Task: estimate the PBEsol result for FrRbMnF6 [F-43m].
Answer: lowest optical-branch frequency at the BZ center (negative for an imaginary mode) 48.17 cm^-1